{"formula": "Cr3Hf2W", "sg": "R-3m", "xc": "PBEsol", "bulk elastic modulus [GPa]": 212}